First-principles data

Crystal & Symmetry & Functional & Quadrupolar splitting (QS) of tin-119 [mm/s] \\
\hline
BaRu$_4$Sn$_6$ & I$\bar{4}$2m & r2SCAN+rVV10 & 2.37 \\
MgPt2Sn2 & P-3m1 & r2SCAN+rVV10 & 0.95 \\
L12 Pt$_3$Sn & Pm$\bar{3}$m & r2SCAN+rVV10 & 0.00 \\
Tb3CuSnSe7 & P63 & r2SCAN+rVV10 & 0.17 \\
Ba$_4$SnS$_5$ & I4 & r2SCAN+rVV10 & 1.74 \\
NiAuSn$_2$ & P$\bar{3}$m1 & r2SCAN+rVV10 & 0.62 \\